Simulation summary

## (-111)-oriented monoclinic ZrO$_{2}$ with a hydroxylated surface holding 2.3 terminal OH, 2.3 bridged OH and 2.3 H$_{2}$O per square nanometre, C atom (in C2H5Zn; bonded to 2 H, C and Zn) of the adsorbed product of the step O-H* + ZnEt2 → O-ZnEt* + C2H6, surface coverage 0.75 nm⁻²
PBEsol ΔSCF on r2SCAN+rVV10 geometries results
remark: its lab check passed, but had no case like this; the product may have lower forms
core-level C 1s binding energy (from the vacuum level of the adsorbate-free surface, calibrated to one measured line): 288.62 eV

## amorphous In-Ga-Zn oxide (In:Ga:Zn = 3:1:2), O atom (neighbours Ga at 1.86 Å (which has 4 O), Ga at 1.89 Å (4 O), Ga at 1.98 Å (3 O); 3.29 Å from the defect) at an O vacancy (charge 0; the missing O was bonded to 2 In, 1 Ga and 1 Zn; nearest metals In at 1.7 Å, Ga at 1.8 Å, In at 2.7 Å, Zn at 2.7 Å and Ga at 3.6 Å), 1 eV broadening, energy scale calibrated to ZnO's measured peak
r2SCAN with a full core hole results
remark: such values missed their lab check; a learned potential made the glass
onset of the O K-edge absorption (where the cross-section reaches 0.25 Mb): 532.39 eV
centroid of the O K-edge absorption (over 528 to 548 eV): 538.53 eV
peak energy of the O K-edge absorption (1st of 3 peaks): 535.3 eV
peak energy of the O K-edge absorption (2nd of 3 peaks): 539.0 eV
peak energy of the O K-edge absorption (3rd of 3 peaks): 546.3 eV

## clean (100)-oriented MgO surface, surface Mg atom (bonded to 5 O, and to F of the adsorbate; 0.2 Å above the adsorbate-free surface's top heavy atom; one of 2 alike) beside reacted NF3 (split into FN (on Mg and O) and 2 × F (on Mg)), surface coverage 0.71 nm⁻²
r2SCAN on r2SCAN+rVV10 geometries results
remark: other products may be lower
Bader charge of Mg (ground state): 1.68 e
Bader charge of Mg (with the core hole, counting its charge): 2.29 e

## unsupported (-111) nanosheet comprising 6 cationic layers of m-ZrO$_{2}$ (P21/c), both faces carrying 2 H$_{2}$O each, Al-doped (2 Al for Zr, 1 V_O) per 44 Å² cell, dopants just beneath the outermost cation layer
PBEsol on r2SCAN+rVV10 geometries results
remark: not checked against measurements; sensitive to the arrangement of H
change on doping in the vacuum-level step (face near the dopants minus far face): -0.31 eV

## Si dangling bond (three O back bonds) near the SiO$_{2}$/Si(001) interface (model 3), 3.6 Å into the amorphous SiO2 from interface 2, total charge 0, reaction: Si-H + NH3 → Si-NH2 + H2
HSE06 results
remark: one path at one site in one model; an end point may not be fully relaxed; the products have a lower arrangement; not checked against measurements
energy of the final state relative to the neutral passivated site alone and NH3 in the gas: -0.02 eV

## reaction CuCl* → Cu* + Cl* on Al/Cu-terminated η2-CuAl(001) (axes b < c < a)
rev-vdW-DF2 results
remark: this method puts whole depositions too far uphill
reaction energy (each species adsorbed separately): 0.21 eV

## single C atom inserted into amorphous TiN, average over simulation cells, zero-point energy not included
r2SCAN results
remark: not checked against measurements; a site's energy may be too low, if the glass itself settled; a most stable site has a host atom moved to another place, and a lower one may have been missed; a learned potential made the glass
solution energy at the most stable site (per atom, from diamond): -0.71 eV

## amorphous InGaZnO_x (In/Ga/Zn molar ratio 1/3/2), O atom (bonded to 2 In and 2 Ga; 3.35 Å from the defect) at an O vacancy (charge +2; the missing O was bonded to 2 Ga and 1 Zn; nearest metals Ga at 1.9 Å, Zn at 2.1 Å, Ga at 2.6 Å, Ga at 3.2 Å and Zn at 3.3 Å)
LAK on r2SCAN geometries results
remark: such values missed their lab check; a learned potential made the glass
quadrupole coupling C_Q of ¹⁷O: 3.19 MHz

## a single Hf adatom at an A step (with a square microfacet) of Ag(111)
transition-state theory on PBEsol with r2SCAN+rVV10's prefactor results
remark: the same calculation in r2SCAN+rVV10 missed its lab check on barriers; the adatom is metastable, as it's lower once it enters or rearranges the surface; only a scale, as the barrier is under 3 kT
rate per path of hopping on the terrace (25 °C): 1.1e+11 s⁻¹
rate per path of hopping on the terrace (100 °C): 1.9e+11 s⁻¹
rate per path of hopping on the terrace (250 °C): 3.3e+11 s⁻¹
rate per path of hopping on the terrace (400 °C): 4.5e+11 s⁻¹

## monoclinic hafnium(IV) oxide (#14), Al-on-Hf substitution paired with an O vacancy, O site type: 4 × Hf at mean 2.20 Å, spin polarization 0 μB at q = -1 and 1 μB at q = -2
HISS results
remark: the pair isn't bound at some charges; such values missed their lab check
relaxation energy (charge -1, from the geometry of charge -2): 0.95 eV
Huang Rhys factor (charge -1, from the geometry of charge -2): 26
effective phonon energy (charge -1, along the -1/-2 configuration coordinate): 30 meV
effective phonon energy (charge -2, along the -1/-2 configuration coordinate): 29 meV

## a-InGaO (In:Ga = 1:2), O atom (bonded to 3 Ga; 3.24 Å from the defect) at an O vacancy with one H 3.6 Å away (charge -1; as H on metal; the missing O was bonded to 1 In and 2 Ga; the metals nearest to the vacant site are In at 1.5 Å, Ga at 1.7 Å, In at 2.5 Å, Ga at 3.0 Å and Ga at 3.3 Å)
r2SCAN results
remark: not checked against measurements; a learned potential made the glass; metals trap two of the electrons, and in HSE06 such forms are almost never as stable as charge +1; without the cell's charged background, about 0.2 eV higher per unit of positive charge; with the core hole its sign may differ
initial-state O 1s binding-energy shift (relative to its element's mean in the defect-free film): 0.31 eV
initial-state O 1s binding-energy shift (relative to the same atom without the defect): -0.45 eV

## Si(100)-(2×1), with one Br on each dimer atom, Cl atom (in Cl2MoO2; bonded to Mo; one of 2 alike) of reacted MoO2Cl2 (turned into BrCl2MoO2 (with Br from the slab, on Si)), coverage 0.85 per nm²
PBEsol ΔSCF on r2SCAN+rVV10 geometries results
remark: not checked against measurements; other products may be lower; less sure, as electrons probably drifted into a level that the hole pulls down
core-level Cl 2p3/2 binding-energy shift (relative to Cl bonded to Mo in gaseous MoO2Cl2): -3.11 eV

## Y,P-codoped polar orthorhombic Hf$_{0.5}$Zr$_{0.5}$O$_{2}$ (Pca2₁) with 6.25% Y and 6.25% P on the cation sites, unstressed, one Hf$_{14}$Zr$_{14}$Y$_{2}$P$_{2}$O$_{64}$ special quasi-random structure, single-domain, long axis labelled 1, positive 3 along the polarization relative to the fluorite parent phase
LDA results
remark: not checked against measurements
elastic constant C11: 317 GPa
elastic constant C22: 327 GPa
elastic constant C33: 337 GPa
elastic constant C23: 135 GPa
elastic constant C13: 123 GPa
elastic constant C12: 132 GPa

## carborundum (SiC) (#186), P_C at a 90° C-core Shockley partial on the (0001) basal plane, 4H polytype, Burgers vector 1/3⟨1-100⟩, line along ⟨11-20⟩, glide plane (0001), core structure: glide set, with the double-period reconstruction, one defect per 12.3 Å of line
dielectric-dependent r2SCAN hybrid on r2SCAN geometries results
remark: the same calculation in r2SCAN missed its lab check in Si
binding energy to the dislocation (positive if they attract, charge +1): 1.81 eV

## SiH(NMe2)3 adsorbed on bare TiN(111), ending in Ti, adsorbed without dissociation, 1.08/nm²
rev-vdW-DF2 results
remark: the same calculation in r2SCAN+rVV10 missed its lab check; at best metastable, as a reacted form is lower in r2SCAN+rVV10
adsorption energy (negative if bound): -1.94 eV

## substitutional F on the O site in amorphous Ga-Zn-O (Ga:Zn = 1:2)
HSE06 (relaxed in HSE06) results
remark: a learned potential made the glass; not checked against measurements
standard deviation over sites of the Fermi level, counted upwards from the conduction band minimum, at which the ion takes two electrons and parts into a neutral O vacancy and a distant ion (charge +1): 0.24 eV

## titanium disilicide (TiSi$_{2}$) (#70), unsupported (111) film with a thickness of 1.24 nm, made, a < b < c setting, 20 atomic layers, Si-terminated on both faces with the cut 0.28 Å above the next Si layer, ordered N adlayer of 4.4 atoms/nm² on the top face
RPBE on rescaled r2SCAN geometries results
remark: not checked against measurements; for the clean film: partly reconstructed from the ideal cut
adsorption energy per N atom (against ½ N2, negative if bound, without zero-point energy): -0.84 eV

## columbium carbide (NbC) (#225), vacancy-assisted Ca migration, on the Nb sublattice, in a pair with one Nb vacancy
optB86b-vdW on r2SCAN geometries results
remark: not checked against measurements
solute-vacancy binding energy (positive if they attract): -0.08 eV

## surface site with coordination number 5 on α-AlF$_{3}$(01-12), ligand transfer F* + SiCl(CH3)3 → Cl* + SiF(CH3)3, which hands Cl to a top Al atom (originally bonded to 5 F), 1.92 nm² surface cell
r2SCAN+rVV10 results
remark: not checked against measurements
adsorption energy before reaction (negative if bound): -1.15 eV
reaction energy (from the separated reactants to the adsorbed products, before desorption): -1.20 eV

## the gas-phase oxidative addition Ru(cymene) + H2S → RuH(cymene)(SH), cymene: p-cymene
transition-state theory with Eckart tunneling on PBE0-D3(BJ)//ωB97X-D3(BJ) (ωB97X-V for some structures) results
remark: the same calculation in ωB97M-V missed its lab check on rates; in ωB97M-V at 300 °C it's limited by collisions, so only an upper bound; needs a change of spin, so may be far slower; overstated, as the saddle lies below the reactants; may be far slower at low pressure
log10 of the rate constant in cm³ molecule⁻¹ s⁻¹ (100 °C, triplet path, high-pressure limit): -9.4
log10 of the rate constant in cm³ molecule⁻¹ s⁻¹ (200 °C, triplet path, high-pressure limit): -9.3
log10 of the rate constant in cm³ molecule⁻¹ s⁻¹ (300 °C, triplet path, high-pressure limit): -9.3
log10 of the rate constant in cm³ molecule⁻¹ s⁻¹ (400 °C, triplet path, high-pressure limit): -9.3

## gas-phase ligand exchange Ir(acac)(cod) + TiCl4 → Ir(cod)Cl + Ti(acac)Cl3, acac: acetylacetonate, cod: 1,5-cyclooctadiene
ωB97M-V//ωB97X-D3(BJ) results
Eckart tunneling factor at the highest transition state (100 °C): 1
Eckart tunneling factor at the highest transition state (200 °C): 1
Eckart tunneling factor at the highest transition state (300 °C): 1
Eckart tunneling factor at the highest transition state (400 °C): 1

## a-GaZnO (Ga:Zn = 2:1), Zn atom (neighbours O at 1.95, 1.97, 2.06 and 2.12 Å; nearest metal Ga at 2.84 Å; 3.94 Å from the defect) at an O vacancy (charge +2; the missing O was bonded to 3 Ga; nearest metals Ga at 2.5 Å, Ga at 3.3 Å, Zn at 3.3 Å, Zn at 3.4 Å and Ga at 3.5 Å)
r2SCAN results
remark: such values missed their lab check; a learned potential made the glass; includes a lasting rearrangement of the glass
quadrupole coupling C_Q of ⁶⁷Zn: -20.4 MHz
field-gradient asymmetry η: 0.85

## amorphous In-Ga-Zn oxide (In:Ga:Zn = 1:4:1), O atom (bonded to 2 Ga and 1 Zn; 4.00 Å from the defect) at an O vacancy (charge 0; the missing O was bonded to 2 Ga and 1 Zn; nearest metals Ga at 1.5 Å, Ga at 1.6 Å, Zn at 2.2 Å, Zn at 3.6 Å and Zn at 3.6 Å)
LAK on r2SCAN geometries results
remark: such values missed their lab check; a learned potential made the glass
quadrupole coupling C_Q of ¹⁷O: 5.32 MHz

## Si–Ge bond scission in aqueous SiH$_{3}$-GeH$_{3}$, a molecular model of SiGe, by H2O with the aid of H$_{3}$PO$_{4}$, microsolvated by 3 additional H2O, c(etchant) = 1 mol/L, direct path without an adduct
PBE0-D3(BJ)/SMD//B3LYP-D4 results
remark: this method missed its lab check
Gibbs energy of the reactant complex relative to the separated reactants (25 °C): 28.1 kJ/mol
Gibbs energy of the first transition state relative to the separated reactants (Si-O forms, Si-Ge breaks and H transfer, 25 °C): 116.5 kJ/mol
Gibbs energy of the intermediate relative to the separated reactants (with the bond broken and a new group on the center, 25 °C): 104.3 kJ/mol
Gibbs energy of the product complex relative to the separated reactants (25 °C): -20.6 kJ/mol